Simulation summary

crystal & symmetry & case & functional & ν_VRH & polycrystalline longitudinal sound velocity [km s⁻¹] & S-wave velocity of the polycrystalline material [km s⁻¹] & θD^el [K] \\
\hline
Al4Sb3P & P-43m, #215 & on the lattice of Ga4Sb3P & DFT-r2SCAN & 0.275 & 5.396 & 3.005 & 334.1 \\